Formula & Symmetry & Method & Remark & Magnetic moment per atom [μ_B/atom] \\
\hline
Ge$_3$Sb$_4$ & P-43m & r2SCAN+D4 & - & 0.00 \\
Mn$_4$Co$_4$BeAl$_5$ & Cmmm & r²SCAN & the magnetic order is undecided & 0.12 \\